Computed values

- Mg3Al14O24 (Cm): DFT-r2SCAN mass that the first step takes up from ice 8.6 %
- MnP-type PdGe (Pnma), gap: HSE06, wavelength: 248, period: 100, width: 30, height: 150: Meep, on PBEsol wire-grid extinction ratio at 248 nm 29.4 dB, wire-grid transmittance at 248 nm 47 %
- AgAlSnS₄ (I-4, No. 82): r2SCAN+rVV10 lattice thermal conductivity in its best direction at 300 K by the Boltzmann equation in r2SCAN 2.37 W/(m K)
- Mg₂PN₃ (Cmc2₁, No. 36), (100)-oriented surface: DFT-r2SCAN surface energy 1.5 J/m²
- Hf₃Cu₄Si₂ (P-62m, No. 189): DFT-r2SCAN root-mean-square Fermi velocity 3.14 10⁵ m/s, plasma frequency along a 2.45 eV, plasma frequency along b 2.45 eV, plasma frequency along c 2.51 eV
- CsTiVF₆ (Imma, No. 74): HSE06, on the structure from r2SCAN+U, of the electrons alone, at long wavelengths birefringence 0.032, refractive index 1.531
- MnFeGa (Pnma, No. 62), (103)-oriented surface: DFT-r2SCAN work function 4.4 eV
- WGeAs (C2/m, No. 12): DFT-r2SCAN bulk modulus 164 GPa
- Zr₄CuP (P4/mcc, No. 124): r2SCAN, with independent particles film's extinction coefficient k at 193 nm 2.10, film's refractive index n at 193 nm 1.68
- Sr₂AuIn₃ (Cm, No. 8): r2SCAN+rVV10 calculated band gap 0.0 eV
- AlS (P6₃/mmc, No. 194): r2SCAN+rVV10 lattice thermal conductivity along a at 300 K by the Boltzmann equation in r2SCAN 57.80 W/(m K), lattice thermal conductivity along b at 300 K by the Boltzmann equation in r2SCAN 57.80 W/(m K), free path beyond which half of the heat is carried at 300 K by the Boltzmann equation in r2SCAN 114.1 nm, mean lattice thermal conductivity with one isotope of each element at 300 K by the Boltzmann equation in r2SCAN 40.38 W/(m K), share of the heat-carrying phonons' scattering that is by four-phonon collisions at 300 K by the Boltzmann equation in r2SCAN 10.0 %, lattice thermal conductivity in its best direction at 300 K by the Boltzmann equation in r2SCAN 57.80 W/(m K)
- K₂ZnSi₂O₆ (C222₁, No. 20): DFT-HSE06 calculated least direct gap 5.91 eV